Computed values

According to evGW0, the aluminum nitride AlN (single point on the r2SCAN geometry) has a computed E_gap of 6.56 eV. In experiments on AlN (P63mc), the band gap is 5.9 eV (hexagonal, 293 K).